Q: What does r²SCAN give for MnGe₂ in I4/mcm?
A: The E_form is 0.07 eV per atom.

Q: What does HSE give for PoO2 in P-3m1?
A: The calculated direct band gap is 2.70 eV.

Task: estimate the rev-vdW-DF2 result for NdBiO₂Br₂ in P4mm.
Answer: E_form -2.11 eV per atom

Task: estimate the r2SCAN fit to orders result for vanadium monoxide (VO) in Pmmn.
Answer: magnon bandwidth from energy mapping 340 meV, paramagnetic Curie temperature θ_p by total-energy mapping of magnetic orders -2899 K and magnon velocity v_m by energy-mapping analysis 99.6 km/s

Q: What does HSE give for lead fluoroiodide (PbIF) in R3̄m?
A: The calculated direct band gap is 3.70 eV.

Q: What does GGA-PBEsol give for Ni₂RhAl₃ in P4/mmm?
A: The E_form is -0.80 eV per atom.

Task: estimate the r2SCAN+rVV10 result for NaHg₂InTe₄ in I4̄2m.
Answer: E_form -0.41 eV per atom

Task: estimate the r2SCAN+U result for Na4FeOF4 in P-1.
Answer: magnetic moment 0.00 μ_B/atom

Task: estimate the r²SCAN result for V₅OsGe₂ in P4̄m2.
Answer: ρ 9.26 g cm⁻³, energy of cohesion 5.35 eV per atom and density of states at the Fermi level 0.48 per eV per atom

Task: estimate the r²SCAN result for W3O8Cl2 in P6mm.
Answer: ρ 4.16 g cm⁻³, decomposition energy ΔE_d (compound minus competing phases) 28 meV/atom and energy of cohesion 5.87 eV per atom

Task: estimate the GGA-PBE result for Mg3TeO6 in R3.
Answer: magnetic moment 0.00 μ_B/atom

Q: What does r2SCANh give for Ra₂AcTaO₆ in I4/m?
A: The atomic volume is 17.3 Å³ per atom.